## Sn4S5 (I4/m)
MACE-MPA-0 (machine-learned potential) results
remark: without LO-TO splitting
highest zone-center phonon frequency: 185 cm-1

## CsRbSnBrCl₃I₂ (C2)
PBEsol results
remark: doubtful
mean electronic relative permittivity: 3.682
long-wavelength refractive index (mean over directions): 1.919